DFT results

Within transition-state theory on r2SCAN+rVV10 (no better than guessing on published processes), the initial uptake of bis(ethylcyclopentadienyl)ruthenium after the inhibitor acetylacetone (enol) (100 Pa; a layer with a one-molecule gap in each cell wherever it stays) on bare Ru(0001) versus methylated amorphous SiO₂ (SiOCH model) with 2.8 Si-CH₃ per nm² and 1.4 OH per nm² (10 Pa precursor partial pressure) (remark: this method missed its lab check on sticking probabilities; first steps on ideal surfaces, not a film's selectivity; one patch of a glass that a learned potential made; the slab may have a lower form; this approach missed its lab check on selectivity; uptake on Ru(0001) may be too high; uptake on SiOCH may be too high) is found to have a log10 of the ratio of the uptake rate on Ru(0001) to that on SiOCH at 250 °C of 18.6 and a log10 of the ratio of the uptake rate on Ru(0001) to that on SiOCH at 350 °C of 15.2.